At the RPBE//rev-vdW-DF2 level, the reaction CHNH2* → CNH2* + H* on Al/Ni-terminated NiAl(110) shows a forward activation barrier from the adsorbed reactant of 0.81 eV.